Calculated properties

1. ScPt2Ga4 (R-3m): SevenNet-0 (machine-learned potential) shear modulus (Hill average) 16.23 GPa, Young's modulus (Hill average) 46.51 GPa, elastic constant C11 162.2 GPa, elastic constant C12 114.3 GPa, elastic constant C13 91.05 GPa, elastic constant C33 137.6 GPa
2. ScHfZnIn (P4mm): PET-OMat-S (machine-learned potential) shear modulus (Hill average) 31.89 GPa, Young's modulus (Hill average) 84.93 GPa, elastic constant C11 112.0 GPa, elastic constant C12 60.74 GPa, elastic constant C13 78.71 GPa, elastic constant C33 95.44 GPa
3. LuYSi2O7 (#5): SevenNet-l3i5 (machine-learned potential) shear modulus (Hill average) 62.14 GPa, Young's modulus (Hill average) 163.1 GPa, highest zone-centre vibration of the computed cell 1045 cm⁻¹, energy of mixing from Y2Si2O7 and Lu2Si2O7 in the C2/m structure -0.448 meV/atom, Poisson's ratio (Hill average) 0.312, longitudinal speed of sound in a polycrystal 6.745 km/s
4. Ac4N2Se3 (C2/m): GGA-PBEsol shear modulus (Hill average) 23.70 GPa, Young's modulus (Hill average) 60.42 GPa, Poisson's ratio (Hill average) 0.275, longitudinal speed of sound in a polycrystal 3.106 km/s, transverse speed of sound in a polycrystal 1.732 km/s
5. Mg2GeSiN4 (I-4): PET-OMat-S (machine-learned potential) shear modulus (Hill average) 87.79 GPa, Young's modulus (Hill average) 221.6 GPa, elastic constant C11 265.6 GPa, elastic constant C12 87.47 GPa, elastic constant C13 131.6 GPa, elastic constant C33 176.1 GPa
6. BaScAuTe3 (P21/m): GGA-PBEsol shear modulus (Hill average) 15.45 GPa, Young's modulus (Hill average) 40.64 GPa, Poisson's ratio (Hill average) 0.315, longitudinal speed of sound in a polycrystal 2.834 km/s, transverse speed of sound in a polycrystal 1.472 km/s, elastic Debye temperature 158.6 K
7. IrCuSiS4 (#74): GGA-PBEsol shear modulus (Hill average) 65.08 GPa, Young's modulus (Hill average) 165.7 GPa, Poisson's ratio (Hill average) 0.273, longitudinal speed of sound in a polycrystal 5.896 km/s, transverse speed of sound in a polycrystal 3.293 km/s
8. double perovskite YBa2SbO6: GGA-PBEsol shear modulus (Hill average) 83.33 GPa, Young's modulus (Hill average) 209.3 GPa, elastic constant C11 285.5 GPa, elastic constant C12 71.82 GPa, elastic constant C44 70.51 GPa
9. PbTi2SnO6 (Amm2): DFT-LDA (remark: doubtful: it relaxed to a cell whose proportions differ from the given one's by over 8%) shear modulus (Hill average) 46.66 GPa, Young's modulus (Hill average) 118.7 GPa, Poisson's ratio (Hill average) 0.272, longitudinal speed of sound in a polycrystal 4.621 km/s, transverse speed of sound in a polycrystal 2.585 km/s, elastic Debye temperature 371.0 K
10. SrGeAs2O8 (#12): CHGNet 0.3.0 (machine-learned potential) shear modulus (Hill average) 30.94 GPa, Young's modulus (Hill average) 78.43 GPa, Poisson's ratio (Hill average) 0.267, longitudinal speed of sound in a polycrystal 4.718 km/s, transverse speed of sound in a polycrystal 2.659 km/s, elastic Debye temperature 366.7 K
11. AlGa2In3Sb6 (#115): PET-OMat-S (machine-learned potential) shear modulus (Hill average) 21.46 GPa, Young's modulus (Hill average) 54.63 GPa, elastic constant C11 72.92 GPa, elastic constant C12 17.46 GPa, elastic constant C13 30.63 GPa, elastic constant C33 57.77 GPa
12. Cu2NiLa (#160): PET-OMat-S (machine-learned potential) shear modulus (Hill average) 25.84 GPa, Young's modulus (Hill average) 69.90 GPa, elastic constant C11 137.6 GPa, elastic constant C12 65.23 GPa, elastic constant C13 51.08 GPa, elastic constant C33 108.8 GPa
13. Pt3YP (#107): MACE-MPA-0 (machine-learned potential) shear modulus (Hill average) 51.63 GPa, Young's modulus (Hill average) 140.6 GPa, elastic constant C11 211.4 GPa, elastic constant C12 131.5 GPa, elastic constant C13 146.2 GPa, elastic constant C33 281.7 GPa
14. cotunnite-type PbBr2 (Pnma), at 6 GPa: PET-OMAD-S (machine-learned potential) shear modulus (Hill average) 15.10 GPa, Young's modulus (Hill average) 41.80 GPa, Poisson's ratio (Hill average) 0.384, longitudinal speed of sound in a polycrystal 3.180 km/s, transverse speed of sound in a polycrystal 1.378 km/s, elastic Debye temperature 157.3 K
15. W3Ta (#71): SevenNet-0 (machine-learned potential) shear modulus (Hill average) 58.50 GPa, Young's modulus (Hill average) 164.8 GPa, Poisson's ratio (Hill average) 0.409, longitudinal speed of sound in a polycrystal 4.558 km/s, transverse speed of sound in a polycrystal 1.788 km/s, elastic Debye temperature 236.4 K
16. IrLaC2 (#63): GGA-PBEsol shear modulus (Hill average) 96.92 GPa, Young's modulus (Hill average) 247.2 GPa, Poisson's ratio (Hill average) 0.275, longitudinal speed of sound in a polycrystal 5.471 km/s, transverse speed of sound in a polycrystal 3.047 km/s, elastic Debye temperature 417.9 K
17. Al2Ni5Co (#139): PET-OMat-S (machine-learned potential) shear modulus (Hill average) 77.56 GPa, Young's modulus (Hill average) 203.4 GPa, highest zone-centre vibration of the computed cell 350.3 cm⁻¹, energy of mixing from Ni3Al and Co3Al in the Pm-3m structure 13.72 meV/atom, Poisson's ratio (Hill average) 0.311, longitudinal speed of sound in a polycrystal 6.146 km/s
18. CuPt2W (#123): SevenNet-l3i5 (machine-learned potential) (remark: doubtful: it relaxed to a cell whose proportions differ from the given one's by over 8%) shear modulus (Hill average) 84.21 GPa, Young's modulus (Hill average) 223.9 GPa, elastic constant C11 428.8 GPa, elastic constant C12 127.5 GPa, elastic constant C13 143.2 GPa, elastic constant C33 304.6 GPa
19. NaCaMgInBr6 (R3): MACE-MPA-0 (machine-learned potential) shear modulus (Hill average) 9.60 GPa, Young's modulus (Hill average) 25.11 GPa, elastic constant C11 35.67 GPa, elastic constant C12 18.03 GPa, elastic constant C13 14.76 GPa, elastic constant C33 31.00 GPa
20. GaCdCuTe3 (#8): MACE-MPA-0 (machine-learned potential) shear modulus (Hill average) 17.26 GPa, Young's modulus (Hill average) 45.53 GPa, Poisson's ratio (Hill average) 0.319, longitudinal speed of sound in a polycrystal 3.401 km/s, transverse speed of sound in a polycrystal 1.754 km/s, elastic Debye temperature 186.2 K
21. CaAu2SiS4 (#31): GGA-PBEsol shear modulus (Hill average) 13.01 GPa, Young's modulus (Hill average) 35.43 GPa, Poisson's ratio (Hill average) 0.362, longitudinal speed of sound in a polycrystal 3.278 km/s, transverse speed of sound in a polycrystal 1.526 km/s
22. Sn2Si3Ge3 (Pm): GFN1-xTB (tight binding) shear modulus (Hill average) 28.54 GPa, Young's modulus (Hill average) 75.87 GPa, highest zone-centre vibration of the computed cell 368.1 cm⁻¹, energy of mixing from SnGe3 and SnSi3 in the Pmn21 structure -67.43 meV/atom, Poisson's ratio (Hill average) 0.329, Vickers hardness (empirical estimate) 4.309 GPa
23. VNbO5 (#11): rVV10 shear modulus (Hill average) 40.20 GPa, Young's modulus (Hill average) 98.03 GPa, highest zone-centre vibration of the computed cell 958.2 cm⁻¹, energy of mixing from V2O5 and Nb2O5 in the P21/m structure 32.91 meV/atom, Poisson's ratio (Hill average) 0.219
24. In2Al2AsBi3 (#156): PET-OMAD-S (machine-learned potential) shear modulus (Hill average) 16.10 GPa, Young's modulus (Hill average) 42.81 GPa, elastic constant C11 65.13 GPa, elastic constant C12 32.70 GPa, elastic constant C13 25.44 GPa, elastic constant C33 78.76 GPa
25. Sn3CaSe4 (#65): GGA-PBEsol shear modulus (Hill average) 29.13 GPa, Young's modulus (Hill average) 74.26 GPa, Poisson's ratio (Hill average) 0.275, longitudinal speed of sound in a polycrystal 4.090 km/s, transverse speed of sound in a polycrystal 2.279 km/s, elastic Debye temperature 253.9 K
26. BaSrZnTeO6 (F-43m): LDA+U shear modulus (Hill average) 76.68 GPa, Young's modulus (Hill average) 196.4 GPa, elastic constant C11 231.0 GPa, elastic constant C12 108.2 GPa, elastic constant C44 89.00 GPa
27. Cd4Mg2Se3STe2 (#1): PET-OMAD-S (machine-learned potential) shear modulus (Hill average) 13.47 GPa, Young's modulus (Hill average) 36.83 GPa, highest zone-centre vibration of the computed cell 320.7 cm⁻¹, energy of mixing from MgCd2S2Te and MgCd2Se2Te in the Imm2 structure 1.054 meV/atom, Poisson's ratio (Hill average) 0.367, longitudinal speed of sound in a polycrystal 3.618 km/s
28. Pt4HfYSi2 (#187): PET-OMat-S (machine-learned potential) shear modulus (Hill average) 59.62 GPa, Young's modulus (Hill average) 159.1 GPa, elastic constant C11 257.8 GPa, elastic constant C12 171.3 GPa, elastic constant C13 97.62 GPa, elastic constant C33 215.8 GPa
29. RuAl2 (I4/mmm): r²SCAN shear modulus (Hill average) 137.1 GPa, Young's modulus (Hill average) 329.8 GPa, elastic constant C11 326.1 GPa, elastic constant C12 116.4 GPa, elastic constant C13 119.6 GPa, elastic constant C33 302.2 GPa
30. SnHf2GeO8 (#119): MACE-MPA-0+D3(BJ) (machine-learned potential) shear modulus (Hill average) 57.48 GPa, Young's modulus (Hill average) 157.4 GPa, highest zone-centre vibration of the computed cell 863.5 cm⁻¹, energy of mixing from HfGeO4 and HfSnO4 in the I41/amd structure 9.681 meV/atom, Poisson's ratio (Hill average) 0.369, longitudinal speed of sound in a polycrystal 6.082 km/s
31. AlZn2Rh (#119): PET-OMat-S (machine-learned potential) shear modulus (Hill average) 46.16 GPa, Young's modulus (Hill average) 123.9 GPa, elastic constant C11 158.1 GPa, elastic constant C12 136.9 GPa, elastic constant C13 97.31 GPa, elastic constant C33 199.6 GPa
32. Zn3Mg2S4Se (#44): PET-MAD-S 1.6 (machine-learned potential) shear modulus (Hill average) 26.98 GPa, Young's modulus (Hill average) 71.19 GPa, Poisson's ratio (Hill average) 0.319, longitudinal speed of sound in a polycrystal 5.381 km/s, transverse speed of sound in a polycrystal 2.774 km/s, elastic Debye temperature 333.1 K